formula, symmetry, system, functional, remark, surface energy [J/m2]
K3BSe3, P2_1/m, (0 0 1)-oriented surface, r2SCAN+rVV10, -, 0.26
Al4CoFe3, I4/mmm, (1 1 0)-oriented surface, r²SCAN, -, 2.04
MnTe, F-43m, (1 0 0)-oriented surface, r2SCAN+rVV10, may be polar, 1.52
Hg3P2I2, R-3m, (10-11) surface, r2SCAN+rVV10, -, 0.30
Fe6Ca5O14, Cmc2_1, (1 1 1)-oriented surface, r²SCAN, perhaps lowered by a distortion, 1.12
Ga5Fe12V6Ge, Cmmm, (0 4 1)-oriented surface, r²SCAN, -, 2.28
Os2RuO6, Pnnm, (0 1 1)-oriented surface, r²SCAN, -, 1.63
Ti3Fe3N, Fd-3m, (110) surface, r²SCAN, -, 2.60
TiO, P-62m, (11-21) surface, r²SCAN, -, 2.09
Fe2GeO5, Pmc21, (010) surface, r²SCAN, -, 0.72
SnSrNa2, Pmmn, (0 1 2)-oriented surface, r²SCAN, -, 0.42
MnO2, Pbcn, (1 1 1)-oriented surface, r2SCAN+U, -, 1.48
palmierite-type V2Sr3O8, -, (01-15)-oriented surface, r²SCAN, -, 0.75
SnTi2, P6_3/mmc, (10-12)-oriented surface, r²SCAN, -, 1.64
Pb2TiO4, P42/mbc, (100) surface, r2SCAN+rVV10, -, 0.58
HfNiNd2As2F4, P3m1, "(0001)-oriented surface, nonmagnetic calculation", r²SCAN, may be polar, 1.67
VTe2, Pnnm, (1 2 0)-oriented surface, r2SCAN+rVV10, -, 0.74
NiV2Cl6, R-3, (0001) surface, r2SCAN+U, -, 0.02
CuSe4S2Br2, P-1, (0 1 2)-oriented surface, r2SCAN+rVV10, -, 0.27
Ga12BaO19, P6_3mc, (10-12)-oriented surface, r²SCAN, may be polar, 1.84
Zr3O, Cmc2_1, (1 9 0)-oriented surface, GGA-PBEsol, -, 1.93
NiRuSbO6, Cmmm, (021) surface, r2SCAN+U, may be polar, 1.37
Zn3Mg5CaP6, P31m, (0001)-oriented surface, r²SCAN, -, 0.70
Co7H, R-3m, "(0001)-oriented surface, alternative termination", r²SCAN, -, 1.32